Computed values

| Formula | Case | Functional | Remark | Ligand uptake energy (negative = exothermic) [eV] |
|---|---|---|---|---|
| MnCl2(10-14) surface | reaction Mn(N2H4)* + N2H4(g) → Mn(N2H4)2* at a top Mn atom (originally bonded to 5 Cl), periodic surface cell, 1.58 nm² in area | rev-vdW-DF2//r2SCAN+rVV10 | not checked against measurements | -1.41 |